{"compound": "H-adsorbed Ru(101̄0) (θ = 26.2 H/nm², initially adsorbate-free surface)", "system": "in-plane supercell area: 0.92 nm2", "method": "r2SCAN+rVV10", "remark": "from a provisional projection; r2SCAN+rVV10's magnetism here may be an artefact", "average ICOHP of the H-Ru bonds for added H coordinated to 1 Ru [eV]": -3.20, "average H–Ru ICOBI of added H atoms coordinated to 1 Ru": 0.60}